| Compound | Symmetry | Case | Theory | Remark | Result |
|---|---|---|---|---|---|
| Nb4TaTi3Si4 | C2/m | - | OFR2 | doubtful: it includes the strain energy of another functional's geometry | formation energy from the elements -0.58 eV per atom |
| Mo2Cu3Ag3 | Amm2 | with the lattice vectors of Mo2Ru3Ag3 | PBEsol | - | electron-phonon coupling parameter 0.428; electron mean free path at room temperature 2.315 nm |
| Sr2AgHg | Amm2 | - | PET-OMAD-S (machine-learned potential) | - | volume 31.4 A^3/atom |
| Ra4SO3 | C2/m | - | HSE06 | - | direction-averaged hole mass mh (harmonic mean) 1.044 m_0; RaO–RaS mixing energy (P63/mmc endmembers as reference) 75.73 meV/atom |
| MgAl2Se4 | I-42m | +3% biaxial strain in the (001) plane | LDA | without LO-TO splitting | highest-frequency Γ mode without LO–TO splitting 394 cm-1 |
| AuSn2In | I4/mmm | - | r2SCAN | - | theoretical density 9.519 g/cm3; ⟨dNN⟩ 3.222 angstrom; length of lattice vector a 4.616 angstrom; cell parameter along the c axis 8.994 angstrom; average Sn-site bond length (12 nearest neighbors) 3.236 angstrom |
| SrGaH5 | P21 | - | PBEsol | - | theoretical density 3.351 g/cm3; ⟨dNN⟩ 1.835 angstrom; length of lattice vector a 4.702 angstrom; unit-cell parameter b 4.208 angstrom; cell parameter along the c axis 8.134 angstrom; conventional unit-cell parameter β 90.03 deg |
| RbPbSbCl6 | P312 | at 1 GPa | r2SCAN | - | length of lattice vector a 7.251 angstrom; cell parameter along the c axis 6.537 angstrom; theoretical density 3.499 g/cm3; ⟨dNN⟩ 2.747 angstrom; smallest first-neighbour distance of antimony 2.662 angstrom; first-shell Sb bond distance (max.) 2.662 angstrom |
| Mg3Pt3Ge | R-3m | - | HSE06 | - | electronic DOS in a window of about ±0.2 eV centered on the Fermi energy 0.307 states/eV per atom |
| ScAl2B6 | P6/mmm | - | r2SCAN | - | bulk resistivity at room temperature 11.6 micro-ohm cm |
| rhombohedral Ba2BiTaO6 | - | +2% equibiaxial strain in (10-10), other strain components zero | r2SCAN | - | energy relative to the unstrained structure 10.43 meV/atom; average in-plane stress (σxx + σyy)/2 (tensile > 0) 5.319 GPa |
| In2Ga3P3S3 | Pmm2 | - | HSE06 | - | calculated E_gap 2.16 eV |
| Y3RuZn2 | P4/mmm | - | SevenNet-l3i5 (machine-learned potential) | - | formation energy from the elements -0.42 eV per atom |
| GaAlNP | R3m | - | SCAN+rVV10 | - | formation energy from the elements -0.50 eV per atom |
| Mg2NiSi | P63/mmc | - | r2SCAN | - | calculated E_gap 0.00 eV |
| Na3H2F | I4/mmm | - | r2SCAN | - | theoretical density 1.905 g/cm3; ⟨dNN⟩ 2.333 angstrom; length of lattice vector a 3.330 angstrom; cell parameter along the c axis 14.14 angstrom; average Na-site bond length (6 nearest neighbors) 2.356 angstrom |